Computed values

compound & symmetry & system & functional & remark & result \\
\hline
Al$_{3}$AsGaSb$_{3}$ & Amm2, #38 & 1 GPa & DFT (r2SCAN) & - & atomic volume 27 Å^3/atom \\
GeN$_{4}$Sc$_{2}$Zn & I$\bar{4}$, #82 & - & RPA@r²SCAN & - & formation enthalpy -1.0 eV per atom \\
Ba$_{2}$Ga & I4/mcm, #140 & - & hybrid DFT (HSE06) & - & DOS within ~0.2 eV of E$_{F}$ 0.755 states/eV per atom; G$_{H}$ 9.42 GPa; VRH Young's modulus 23.89 GPa; elastic stiffness constant C$_{11}$ 30.14 GPa; elastic stiffness constant C$_{12}$ 13.55 GPa; elastic stiffness constant C$_{13}$ 7.53 GPa \\
BiF$_{6}$In & R$\bar{3}$, #148 & - & DFT (PBEsol) & doubtful & lowest optical-branch frequency at the BZ center (negative for an imaginary mode) 70.59 1/cm \\
Cl$_{6}$CsSb & R$\bar{3}$, #148 & +2.4% equibiaxial strain in (0001) & WC & - & theoretical direct band gap 2.069 eV \\
PtTe$_{2}$ & Pnnm, #58 & - & hybrid DFT (HSE06) & - & DOS within ~0.2 eV of E$_{F}$ 0.589 states/eV per atom \\
Ba2Br5 & Ibam & -2.25% biaxial strain in the (001) plane, other dimensions held & optPBE-vdW & - & DOS within ~0.4 eV of E$_{F}$ 0.257 states/eV per atom; ΔE vs. the undeformed cell 7.126 meV per atom; mean biaxial stress (tension positive) -1.544 GPa \\
CCa$_{2}$Ge$_{2}$Os$_{2}$ & C2/m, #12 & - & hybrid DFT (HSE06) & - & theoretical band gap E$_{g}$ 0.0 eV \\
VMoSi3Ge & Cm & - & DFT (PBEsol) & - & atomic volume 13 Å^3/atom \\
NiSi$_{2}$V$_{2}$ & Immm, #71 & - & RPA@r²SCAN & - & formation enthalpy -0.5 eV per atom \\
Al$_{2}$Ga$_{2}$S$_{7}$Sr$_{2}$Te & Cm, #8 & [100] axis strained uniaxially by +2.4% & PBEsol+D3(BJ) & - & theoretical direct band gap 2.716 eV \\
Cd$_{2}$Pb$_{4}$S$_{3}$SeTe$_{2}$ & Cm, #8 & - & MACE-MPA-0 (machine-learned potential) & - & bulk elastic modulus 44 GPa \\
CaLaNO & R3m, #160 & - & PET-OMat-S (machine-learned potential) & - & lowest optical-branch frequency at the BZ center (negative for an imaginary mode) 110.4 1/cm; lattice thermal conductivity (κ$_{xx}$ + κ$_{yy}$ + κ$_{zz}$)/3 at 300 K 4.122 W/m·K; in-plane (⊥ c) lattice thermal conductivity at 300 K 4.392 W/m·K; lattice thermal conductivity parallel to c (300 K) 3.582 W/m·K; orientation-averaged phonon thermal conductivity at 300 K for isotopically pure material 4.128 W/m·K \\
In$_{3}$N$_{5}$Sc$_{2}$ & Imm2, #44 & - & DFT (r2SCAN) & - & atomic volume 15 Å^3/atom \\
AsIn$_{4}$NP$_{2}$ & R3m, #160 & - & DFT (PBEsol) & - & atomic volume 23 Å^3/atom \\
IInO$_{6}$Ra & P312, #149 & in the RaAlO$_{6}$I lattice & DFT (r2SCAN) & - & lowest optical-branch frequency at the BZ center (negative for an imaginary mode) 51.33 1/cm; relative permittivity ε$_{r}$ (electronic contribution, averaged over directions) 3.223; mean long-wavelength refractive index 1.795; optical anisotropy Δn (n$_{e}$ − n$_{o}$) -0.019 \\